Simulation summary

At the mBEEF level, BiHfZn (space group I4/mmm) shows a density of states within about 0.2 eV of the Fermi energy of 0.440 states/eV per atom.

At the SCAN level, Hf2TaCN (space group R3m) (on the lattice of Hf2ZrCN) shows a density of states within about 0.2 eV of the Fermi energy of 0.226 states/eV per atom.

According to r2SCAN, CaMg2PdPt (space group Cmcm) has a V/N of 21 Å³ per atom.

According to r2SCAN, MoN2WZr (space group Cc) has an a-axis length of 8.883 Å, a unit cell dimension b of 5.251 Å, a lattice parameter c of 5.994 Å, a mass density of 10.84 g/cm³, a nearest-neighbor distance averaged over all atoms of 2.097 Å and an angle β between the conventional lattice vectors a and c of 119.0 °.

According to evGW@r2SCAN, Br3Si (space group R-3) (at 1 GPa) has a calculated min. direct gap of 7.495 eV.

According to r2SCAN, LuScSi (space group I4/mmm) (remark: without LO-TO splitting) has a highest optical phonon frequency at Γ of 301 1/cm.

According to r2SCAN, GaMgZn (space group P63/mmc) has a V/N of 17 Å³ per atom.

At the r2SCAN level, Cu2MgO4Si (space group C2/m) shows an effective mass of electrons of 0.54 m0.

According to r2SCAN, CuAl2-type AgIn2 ((001) in-plane biaxial strain of -1%) (remark: doubtful: the k-mesh, or the interpolation on it, may be too coarse) has an a-axis length of 6.784 Å, a lattice parameter c of 5.788 Å, a d_min(Ag–first shell) of 2.894 Å, a maximum first-shell bond length around silver of 2.943 Å and a lattice strain Δd/d_0 of the (001) planes of 0.916 %. In the lab, unstrained AgIn2 (CuAl2 type, I4/mcm) shows a = 6.883, c = 5.615 Å.

According to r2SCAN, Be2CdTe5Zn2 (space group I-4m2) has an E_f of -0.5 eV atom⁻¹.

At the GAM level, Ga4InP5 (space group Imm2) shows an orientationally averaged effective hole mass (harmonic average) of 0.276 m0.

According to HSE06, As4BeSiSnZn (space group I-4) has a calculated min. direct gap of 1.784 eV.

At the LDA level, Be2OTe (space group Cm) (remark: doubtful) shows an effective mass of electrons of 0.91 m0.

At the HSE06+D3(BJ) level, Nb3O8Se (space group C2/m) shows a density of states within about 0.4 eV of the Fermi energy of 0.322 states/eV per atom.

According to LDA, Ag2CuGeTe4 (space group I-42m) has a density of states within about 0.2 eV of the Fermi energy of 0.452 states/eV per atom.

According to rVV10, SnGe5P6 (space group Cm) (at 3 GPa) has a V/N of 22 Å³ per atom.